W3SnS4Se4 (space group Pm, monoclinic), S-site As (As_S) (site 1 of 4), 1-in-8 replacement
functional: GFN1-xTB (tight binding)
average DOS within approximately ±0.4 eV of the Fermi level: 0.456 states/eV per atom

Ta3Nb2Au (space group P4/mmm, tetragonal), neutral Ta vacancy defect (Vac_Ta) (next to 4 Au, 4 Nb and 6 Ta), periodic cell with 24 atoms
functional: PBEsol
average DOS within approximately ±0.4 eV of the Fermi level: 0.980 states/eV per atom

Ti5CN4 (space group I4/mmm), neutral Ti vacancy (next to 4 C and 2 N), 50-atom cell
functional: r2SCAN+rVV10
average DOS within approximately ±0.4 eV of the Fermi level: 0.340 states/eV per atom

PtPdCu6 (space group P4/mmm, tetragonal), neutral Pd-on-Cu antisite (Pd_Cu) (next to 8 Cu, 2 Pd and 2 Pt), periodic cell with 32 atoms
functional: r²SCAN
average DOS within approximately ±0.4 eV of the Fermi level: 0.414 states/eV per atom

D03 Fe3Ga, Ga-site Ag (Ag_Ga), 1-in-8 replacement
functional: PBEsol
average DOS within approximately ±0.4 eV of the Fermi level: 1.012 states/eV per atom
spin polarization P close to the Fermi level: -29.57 %
total magnetization of the cell: 48.86 μB
maximum site-projected spin moment: 2.431 μB

Co2NiCuAl4 (space group P4mm, tetragonal)
functional: AM05
average DOS within approximately ±0.4 eV of the Fermi level: 0.416 states/eV per atom
maximum site-projected spin moment: 0.037 μB

CrCoGe (space group P6_3/mmc, hexagonal), Ge-site Si (Si_Ge), 1-in-12 replacement
functional: rVV10
average DOS within approximately ±0.4 eV of the Fermi level: 1.062 states/eV per atom
spin polarization P close to the Fermi level: 13.38 %
total magnetization of the cell: 29.41 μB
maximum site-projected spin moment: 1.961 μB

Sc2S (space group P63mc), Se substituting for S, 1 in 8
functional: GAM
average DOS within approximately ±0.4 eV of the Fermi level: 0.982 states/eV per atom